Computed values

hafnon (hafnium silicate), antisite silicon on the hafnium sublattice (Si_Hf), charge -2, atom: O with 1 Si at 1.59 Å and 1 Hf at 2.06 Å, 2.6 Å from the defect; r²SCAN ΔSCF (remark: such values missed their lab check); core-level O 1s binding-energy shift (relative to the perfect crystal) -1.87 eV; initial-state part of the O 1s shift (relative to the perfect crystal) -1.80 eV; final-state (screening) part of the O 1s shift (relative to the perfect crystal) -0.07 eV
amorphous 1:3:6 indium-gallium-zinc oxide, Ga atom (bonded to 5 O; to 4 O without the defect; 2.42 Å from the defect) at interstitial H (charge -1; as a hydroxyl; nearest metals Zn at 2.4 Å, Ga at 2.4 Å, Zn at 2.6 Å, Ga at 2.9 Å and Zn at 3.2 Å); LAK on r²SCAN geometries (remark: such values missed their lab check; a learned potential made the glass; it may ionize in a larger cell; metals trap two of the electrons, and in HSE06 such forms are almost never as stable as charge +1); quadrupole coupling C_Q of ⁷¹Ga 20.0 MHz
gas-phase reaction ZrCl3(NMe2) → ZrCl2(NMe2) + Cl; ωB97M(2)//PBE0-D3(BJ) (remark: not checked against measurements); bond dissociation enthalpy at 298 K 486.2 kJ/mol
gas-phase oxidative addition Ru(C2H5)Cp(CO) + NH3 → RuH(C2H5)(NH2)Cp(CO); r²SCAN-D4//ωB97X-D3(BJ) (remark: the same calculation in ωB97M-V missed its lab check on transition metals' reaction enthalpies); reaction enthalpy at 298 K 52.9 kJ/mol
clean W(110) surface, bis(cyclopentadienyl)ruthenium adsorbed, in-plane cell area 1.13 nm²; r²SCAN+rVV10 (remark: crowded by its periodic images; the adsorbed molecule has a nearly broken bond); molecular adsorption energy (negative if bound) -3.50 eV
α-quartz SiO2 in P3221, interstitial Zr, in the lowest form on its migration path; r²SCAN (remark: not checked against measurements); relaxation volume (charge +2, Fermi level at the valence band top) 11.4 Å³; relaxation volume (charge +2, Fermi level at the conduction band bottom) 41.3 Å³
free-standing (110) slab of polar orthorhombic (Pca21) ZrO2 with 8 cation layers, polar c axis, coverage of 5 H2O per 37 Å² on each face; r²SCAN+rVV10 (remark: not checked against measurements; some molecules are loosely bound and turn easily; sensitive to the arrangement of H; the k-mesh can miss a band edge); electron affinity (from the bulk band edge, mean of both faces) 1.38 eV
amorphous 1:3:2 indium-gallium-zinc oxide, O vacancy (charge +1; the missing O was bonded to 2 In and 1 Ga; nearest metals In at 1.6 Å, In at 2.3 Å, Ga at 2.8 Å, Zn at 3.3 Å and Ga at 3.4 Å); HSE (remark: not checked against measurements; a learned potential made the glass); energy relative to the mean of the two neighbouring charge states (positive if this form is never stable) 0.56 eV
InGaZnO4 quenched into the amorphous state at 270 K ps⁻¹, Ga atom (neighbours O at 1.83, 1.85, 1.87 and 1.93 Å; nearest metal Zn at 3.19 Å; 2.29 Å from the defect) at interstitial H (charge 0; as H on metal; nearest metals Zn at 1.8 Å, Ga at 2.3 Å, Zn at 2.4 Å, Ga at 2.5 Å and Ga at 3.3 Å); r²SCAN (remark: a learned potential made the glass; the structure isn't a minimum in HSE06; this method's Ga and In couplings were 30 to 70% too small in two measured radicals; the isotropic part lacks core polarization; this form is never the stable one in HSE06); isotropic ⁶⁹Ga hyperfine coupling -58.6 MHz; principal ⁶⁹Ga hyperfine value (smallest in size) -56.8 MHz; principal ⁶⁹Ga hyperfine value (middle in size) -58.6 MHz; principal ⁶⁹Ga hyperfine value (largest in size) -60.3 MHz
zinc-blende gallium phosphide, vacancy on the phosphorus sublattice (V_P), charge +2, spin 1/2, about C3v symmetry, nucleus: Ga with 3 P at 2.31 Å, with the most spin, mean of 3 alike; r²SCAN on HSE06 geometries (remark: this charge is never the stable one); net spin on the atom (in its Voronoi cell) 0.173 electrons
Si in Fd-3m, interstitial K at the extrinsic stacking fault on (111), charge +1, relative to its lowest site in the bulk; r²SCAN (VASP) (remark: not checked against measurements); site energy (0.4 Å from the fault's middle, beside 10 Si) -0.003 eV; site energy (3.1 Å from the fault's middle, beside 6 Si) -1.603 eV; site energy (5.9 Å from the fault's middle, beside 10 Si) -0.004 eV; site energy (14.5 Å from the fault's middle, beside 2 Si) 0.488 eV
aqueous reaction with reactants H2O and Si(OH)3(OSiH3) and products SiH3(OH) and Si(OH)4, un-ionized molecules at 1 M in pure water, without explicit solvation; ωB97M-V/SMD//B3LYP-D4 (remark: checked against only a few measurements); Gibbs energy of reaction at 25 °C 4.7 kJ/mol; electronic energy of reaction 17.2 kJ/mol
hydroxylated m-HfO2(-111) slab with 2.3 singly coordinated and 2.3 bridge-bonded OH groups per nm² of surface, C atom (in C9H17HfN2; bonded to 3 H and N; one of 4 alike) of the adsorbed product of the step O-H* + HfCp(NMe2)3 → O-Hf(C5H5)(NMe2)2* + HNMe2, at a coverage of 0.76/nm²; HSE06 ΔSCF on r²SCAN+rVV10 geometries (remark: its lab check passed, but had no case like this; the product may have lower forms); core-level C 1s binding energy (from the vacuum level of the adsorbate-free surface, calibrated to one measured line) 290.28 eV
short-circuited SrRuO3/BaTiO3/SrRuO3 (001) capacitor with a tetragonal P4mm film and SrO-terminated electrodes, 17 cation planes thick, ending in TiO2, cubic perovskite SrRuO3 strained to fit the film, abrupt single-domain model, with Hf in place of all the outermost cations at its top interface; RPBE on r²SCAN+rVV10 geometries (remark: not checked against measurements); energy difference between the polarities (polarized up minus down) 0.04 J/m²
t-HfO2:Gd (P42/nmc) with 12.5% Gd on the cation sublattice and 3.12% charge-compensating V_O on the O sublattice, +2% biaxial strain relative to the polar phase's (001) plane, lowest-energy orientation for this phase, one Hf28Gd4O62 SQS cell; r²SCAN+rVV10 (remark: the tetragonal cell is distorted, and is tetragonal only on average); mean Born effective charge of Gd 3.95 e; mean Born effective charge of Hf 5.09 e; mean Born effective charge of O -2.55 e
RuCp2 adsorbed on Ru(0001) precovered with 7.5 NH per nm², slab cell with a surface area of 1.59 nm²; rev-vdW-DF2; net Bader charge on the adsorbate -0.01 e; work function change on adsorption -0.15 eV; highest harmonic wavenumber of the adsorbate 3146 cm-1
near-interface Si dangling bond with two O and one Si back-bonds at SiO2 on Si(110), 1.4 Å into the amorphous SiO2 from interface 1, total charge 0, reaction: Si-H + H2O → Si-OH + H2; HISS (remark: one path at one site in one model; not checked against measurements); energy of the initial state relative to the neutral passivated site alone and H2O in the gas -0.29 eV; energy of the transition state relative to the neutral passivated site alone and H2O in the gas 1.60 eV
one Au atom on free-standing monolayer 1H-MoS2 with two S vacancies, one in each face and as close as they can be, where it lands; r²SCAN+rVV10; Bader charge of Au -0.18 e; Hirshfeld moment of Au 0.03 μB; net spin moment 1 μB; shortest Au-Mo distance 2.71 Å
Cl_S substitutional impurity in unsupported Janus monolayer MoSSe with 2H structure; r²SCAN+rVV10 (remark: not checked against measurements); formation energy when neutral (from Cl2 gas and α-S) 0.92 eV
(Y,Si):ZrO2, tetragonal P42/nmc, 12.5% Y plus 6.25% Si cation-site substitution with compensating vacancies on 3.12% of O sites, no applied stress, one SQS realization with cell contents Zr26Y4Si2O62; r²SCAN (remark: the same calculation in r2SCAN+rVV10 missed its lab check; the tetragonal cell has distorted in this method); energy relative to the polar Pca21 phase -74.0 meV per formula unit
one Cs atom on substrate-free monolayer 1H-MoS2 with one vacant Mo site, where the atom settles on the sheet; r²SCAN+rVV10 (remark: this method missed its lab check); distance from the sheet's mid-plane 4.30 Å
the gas-phase reaction Pb(OH)4 → Pb(OH)3 + OH; ωB97M-V//PBE0-D3(BJ) (remark: not checked against measurements); bond dissociation enthalpy at 298 K 246.2 kJ/mol; Gibbs energy of reaction at 298 K and 1 bar 200 kJ/mol; Gibbs energy of reaction at 500 K and 1 bar 169 kJ/mol; Gibbs energy of reaction at 700 K and 1 bar 138 kJ/mol
Zn(C2H5)2 on bare Ir(111), coverage 0.98 per nm², reacted: split into ZnC2H5 (on Ir) and C2H5 (on Ir), 1 Zn-C bond opened; rev-vdW-DF2 (remark: the same calculation in r2SCAN+rVV10 missed its lab check); reactive adsorption energy from the gas (negative if exothermic) -2.49 eV
the reaction SiCl2CH2CHCH2* → CH2CHCH2* + SiCl2* on Co/Si-terminated CoSi(100); r²SCAN+rVV10//rev-vdW-DF2 (remark: the same calculation in rev-vdW-DF2 missed its lab check; the slab's lower magnetic state isn't used); activation barrier from the adsorbed reactant 0.81 eV
otherwise H-covered Ge(001)-2×1, band of the symmetric Si-H stretch of SiH3 bonded to Ge (2 modes per cell) at the reacting site after the step Si2H6(g) → SiH3* + SiH3* (at the two atoms of one dimer (bare Ge and bare Ge)), 2.6 nm² cell; r²SCAN+rVV10 (remark: the product may have lower forms); harmonic wavenumber (intensity-weighted mean) 2198 cm-1; anharmonic wavenumber (Morse estimate) 2120 cm-1; harmonic wavenumber with D in place of H 1563 cm-1
gaseous CHF2CF2CHF2, name: 1,1,2,2,3,3-hexafluoropropane; ωB97M-V//ωB97X-D3(BJ); adiabatic ionization energy 11.44 eV
(CH3)3CNH2(a) → (CH3)3CNH(a) + H(a) on the Si-terminated (112) face of the tetragonal polymorph of MoSi2; r²SCAN+rVV10//rev-vdW-DF2 (remark: not checked against measurements); reaction energy (each species adsorbed separately) -0.40 eV
NH3-assisted hydrolysis of the Si-Br bond of Si(SiH3)3-Br (cluster model of halogen-etched Si) in water, 3 additional explicit water molecules, 1 M etchant, direct pathway without adduct formation; PBE0-D3(BJ)/SMD//B3LYP-D4 (remark: this method missed its lab check; the change with temperature is unreliable; rough, as its top isn't a saddle); log10 of the Eyring rate per bond in s⁻¹ (80 °C, 1 mol/L of etchant) 6.6
gaseous HfCl4(PMe3)⁻, doublet, anion of: tetrachloro(trimethylphosphine)hafnium; ωB97X-D3(BJ); highest Hirshfeld spin population on one Cl atom 0.08; Hirshfeld spin population on the trimethylphosphine ligand 0.12
amorphous indium gallium oxide with an atomic In:Ga ratio of 3:1, In atom (bonded to 6 O; 2.56 Å from the defect) at interstitial H (charge +1; as a hydroxyl; nearest metals Ga at 2.3 Å, In at 2.6 Å, In at 2.8 Å, In at 3.0 Å and In at 3.0 Å); LAK on r²SCAN geometries (remark: such values missed their lab check, which had only other elements; a learned potential made the glass); quadrupole coupling C_Q of ¹¹⁵In -184 MHz
(0001)-oriented GaN with NH2 (θ = 0.75) and NH3 (θ = 0.25) on separate top Ga atoms, after F-for-NH2 substitution at an areal density of 8.6 × 10¹⁴ cm⁻², reaction NH2(surface) + 1/2 F2(g) → F(surface) + 1/2 N2(g) + H2(g), 1.05 nm² slab cell; rev-vdW-DF2//r²SCAN+rVV10 (remark: not checked against measurements; the polar slab has an unscreened field); mean reaction energy (from zero up to this coverage) -2.66 eV
ZrO2 + 6.25 at.% Sc + 6.25 at.% Ta (cation basis), orthorhombic Pbca, antipolar, no applied stress, one SQS realization with cell contents Zr28Sc2Ta2O64; r²SCAN+rVV10; mean Bader charge of Sc 2.14 e; mean Bader charge of Zr 2.69 e; mean Bader charge of Ta 3.04 e; mean Bader charge of O -1.34 e